First-principles data

SrMg3O4 (space group Pm-3m); PBE (remark: doubtful: it includes the strain energy of another functional's geometry); energy of mixing from SrO and MgO in the Fm-3m structure 331.9 meV/atom